Task: estimate the PET-MAD-S 1.6 (machine-learned potential) result for Ru2IrCuAl2 (P4/mmm).
Answer: elastic constant C44 133.6 GPa, Poisson's ratio (Hill average) 0.296, longitudinal speed of sound in a polycrystal 5.665 km/s, transverse speed of sound in a polycrystal 3.047 km/s and elastic Debye temperature 428.8 K

Task: estimate the HISS result for chalcopyrite CuBSe2(1 1 0) (I-42d) (3.7 Å thin film).
Answer: ionization energy 6.76 eV

Task: estimate the SOGGA11 result for Cu2Al3 (P-3m1).
Answer: density of states within about 0.4 eV of the Fermi level 0.309 states/eV per atom

Q: What does HSE06 give for a neutral Ca vacancy in CaZn2AlSi (I-4m2) (25-atom cell, from the pure elements) (remark: doubtful: it includes the strain energy of another functional's geometry)?
A: The formation energy is 2.74 eV.